Computed values

Formula; System; Method; Remark; Initial-state chemical shift of the zirconium 3d binding energy for one atom 2.4 Å from the centre of the defect, referenced to the perfect lattice [eV]; Initial-state chemical shift of the zirconium 3d binding energy for one atom 2.6 Å from the centre of the defect, referenced to the perfect lattice [eV]; Initial-state chemical shift of the zirconium 3d binding energy for one atom 2.7 Å from the centre of the defect, referenced to the perfect lattice [eV]; Initial-state chemical shift of the zirconium 3d binding energy for one atom 2.9 Å from the centre of the defect, referenced to the perfect lattice [eV]; Initial-state EB(defective) − EB(pristine) for Zr 3d, averaged over 2 atoms 3.0 Å from the defect center [eV]
baddeleyite (zirconium(IV) oxide); hydrogen in an interstitial position (H_i), defect charge of +1; r2SCAN meta-GGA; such values missed their lab check, which had only other elements; 0.29; 0.28; 0.35; 0.17; 0.14